Calculated properties

We ran DFT (LDA) on Cs2Li2ZrSe4 [C222] and found that its heat of formation is -1.3 eV atom⁻¹.
We ran DFT-HSE06 on monoclinic Zn3Hg3Se4Te2 [Cm] and found that its heat of formation is -0.5 eV atom⁻¹.
We ran DFT-r2SCAN on tetragonal Cd3S2Se [P-4m2] and found that its heat of formation is -0.8 eV atom⁻¹.
When CaSn2Se3 [P-3m1] is calculated with SevenNet-0 (machine-learned potential), the heat of formation is -0.9 eV atom⁻¹.
We ran DFT-r2SCAN on Zr2FeRh [Cmmm] and found that its heat of formation is -0.5 eV atom⁻¹.
We ran DFT-r2SCAN on tetragonal Mn5Ta4Y [P4/mmm] (remark: doubtful: it includes the strain energy of another functional's geometry) and found that its heat of formation is 0.1 eV atom⁻¹.
We ran rev-vdW-DF2 on orthorhombic Zn4S3Se [Amm2] and found that its heat of formation is -0.5 eV atom⁻¹.
We ran DFT-HSE06 on tetragonal AlAgCoTi [I-4m2] and found that its heat of formation is 0.2 eV atom⁻¹.
When tetragonal Zn3MgSr4 [I4/mmm] is calculated with r2SCAN-L (remark: doubtful: it includes the strain energy of another functional's geometry), the heat of formation is -0.1 eV atom⁻¹.
When trigonal ReTi3Se8 [P-3m1] is calculated with BEEF-vdW (remark: doubtful: it includes the strain energy of another functional's geometry), the heat of formation is -0.8 eV atom⁻¹.
We ran PET-OMAD-S (machine-learned potential) on orthorhombic Cd3PbSe3Te [Pmm2] and found that its heat of formation is -0.4 eV atom⁻¹.
We ran DFT-r2SCAN on hexagonal InW2C [P63/mmc] and found that its heat of formation is 0.2 eV atom⁻¹.
When tetragonal Mo2W5Nb [P42/mmc] is calculated with optB88-vdW (remark: doubtful: it includes the strain energy of another functional's geometry), the heat of formation is 0.0 eV atom⁻¹.
When InAl4P4N [Imm2] is calculated with SevenNet-l3i5 (machine-learned potential), the heat of formation is -0.5 eV atom⁻¹.
When tetragonal AlGa2ZnBa [I-4m2] is calculated with PBEsol+D3 (remark: doubtful: it includes the strain energy of another functional's geometry), the heat of formation is -0.4 eV atom⁻¹.
When PdSiS [Pca21] is calculated with DFT-PBEsol, the heat of formation is -0.6 eV atom⁻¹.
We ran r2SCAN+SOC on tetragonal GaAuPdPt [P4mm] and found that its heat of formation is -0.4 eV atom⁻¹.
We ran MACE-MPA-0 (machine-learned potential) on orthorhombic La2SbS [Imma] and found that its heat of formation is -1.7 eV atom⁻¹.
When hexagonal Ni3RuSiGe [P-6m2] is calculated with DFT-r2SCAN, the heat of formation is -0.2 eV atom⁻¹.
When tetragonal AlAuAg2 [P4/mmm] is calculated with MACE-MPA-0 (machine-learned potential), the heat of formation is -0.1 eV atom⁻¹.
We ran r2SCAN+SOC on Cs2InCl5 [P4/mmm] and found that its heat of formation is -1.9 eV atom⁻¹.
We ran DFT-PBEsol on Hf3Zr2NbN6 [P3m1] and found that its heat of formation is -1.8 eV atom⁻¹.
When tetragonal GaAl2N2As [I4mm] is calculated with DFT-PBEsol, the heat of formation is -0.3 eV atom⁻¹.
When trigonal PbMg4SiO8 [P3m1] is calculated with WC (remark: doubtful: it includes the strain energy of another functional's geometry), the heat of formation is -2.4 eV atom⁻¹.